Calculated properties

crystal; space group; system; functional; remark; result
Mg6SO3Se2; P1; +3% biaxial strain in the (100) plane; DFT (PBEsol); -; static relative permittivity 9.4
intermetallic Zr₂RuHg; P4/mmm, no. 123; -; optB86b-vdW; without LO-TO splitting; highest optical phonon frequency at Γ 218 cm-1
AgCuZn2; Pmmn; -; DFT (PBEsol); -; compression modulus 122 GPa
Sc2ZrZn; P4mm; -; DFT (PBEsol); -; mean atomic volume 20.7 A^3/atom